Calculated properties

When Rh(cyclo[CH2CH2CHCHCH2CHCHCH]) on the Rh(111) surface is calculated with rev-vdW-DF2, the nearest-neighbour distance from adsorbate Rh to surface Rh is 2.50 angstrom, the longest rhodium-carbon bond length in the adsorbate is 2.25 angstrom and the longest carbon-carbon bond length in the adsorbate is 1.53 angstrom.